Simulation summary

Q: What does r²SCAN+rVV10 give for Na3SbSe3 in P213?
A: The root-mean-square displacement of Na along one axis at 298 K is 0.164 Å, the root-mean-square displacement of Sb along one axis at 298 K is 0.124 Å and the root-mean-square displacement of Se along one axis at 298 K is 0.137 Å.